Simulation summary

crystal	case	theory	remark	Mo 3d5/2 core-level binding energy (CLBE, Fermi-level reference, aligned to one measured peak) [eV]	Mo 3d5/2 core-level shift with respect to the substrate line [eV]	Mo 3d5/2 BE shift from the substrate line (initial-state part only) [eV]	ΔBE_final(Mo 3d5/2) vs. substrate peak [eV]
bare Mo(110) surface	surface Mo atom (bonded to 10 Mo, and to 2 O of the adsorbate; 0.1 Å above the adsorbate-free surface's top heavy atom) beside intact adsorbed SO2, surface coverage 0.89 nm⁻²	r²SCAN ΔSCF on r²SCAN+rVV10 geometries	at best metastable, as a reacted form is lower	227.97	0.07	0.24	-0.17